DFT results

OH-terminated amorphous InGaZnO4 (6.9 OH nm⁻²), band of the bend of OH bonded to Ga and In (mixed with the W-F stretch of F bonded to W; the 4th highest in wavenumber of 4 such; one mode per cell) at the reacting site after the step O-H* + O-WF5* → (O)2WF4* + HF (earlier: WF6 binds at O-H and loses F as HF), 1.2 nm² cell by r²SCAN+rVV10 (remark: one small patch, and a learned potential made the glass; the product may have lower forms) => contribution of the assigned motion to the band 61 %
amorphous SiO2 with 1.4 free OH per nm², etch step (*O)2SiF2 + HF(g) → (*O)SiF3 + *OH (HF breaking the Si-O back bond, with a neighbouring group of the surface as the proton's relay; once the site has reacted with 1 HF), at the Si that starts bonded to F at 1.58, F at 1.58, O at 1.59 and O at 1.60 Å, whose 1.60 Å bond breaks, 1.45 nm² cell by transition-state theory on r²SCAN+rVV10 (remark: this method missed its lab check on barriers; in some methods the barrier is that of a needless saddle; one patch of a glass that a learned potential made; one site of one small amorphous model; other bonds change too; the surface is metastable, as it has a lower form) => log10 of the elementary-step rate constant in s⁻¹ from the adsorbed state at T = 25 °C -9.7, log10 of the elementary-step rate constant in s⁻¹ from the adsorbed state at T = 250 °C 0.0, log10 of the elementary-step rate constant in s⁻¹ from the adsorbed state at T = 600 °C 5.2